DFT results

Compound, Space group, System, Functional, Remark, Electron effective mass [m_e]
Br4Cl4HfZr, P2, -, DFT (LDA), doubtful, 3.06
Al4GaIn3Sb8, Pm, -, DFT-r2SCAN, -, 0.07
Pb4SSeTe2, Cmmm, -, DFT-r2SCAN, doubtful, 0.17
BiIrS, Pca21, -, MVS, -, 0.68
Al4GaInP2Sb4, Cm, -, DFT-PBEsol, doubtful, 0.19
InSbSe, Cm, -, mTASK, -, 0.30
CaO8P2Sr2, R-3m, -, DFT-PBEsol, -, 0.49
InSSbSe2, P3m1, "two-dimensional crystal, 2 layers", rVV10, -, 0.19
Br2Cl4Cs2Hf, C2/m, -, OFR2, doubtful, 2.26
Cd4MgS3Se2, R3m, -, DFT-PBEsol, -, 0.11
Ge2STe, Pmc21, "sheet, 1 layer", HISS, -, 0.52
SrCaAs2P4, P1, -, r2SCAN+D3(BJ), -, 0.36
GaN2Y, P3m1, -, HSEsol, -, 0.17
SSeTe2Zn4, Cm, -, BEEF-vdW, -, 0.10
Hf2S6Sn, P-31m, -, r2SCAN+D3(BJ), -, 0.53
CaGe4O10Sr, P1, -, DFT-r2SCAN, doubtful, 0.35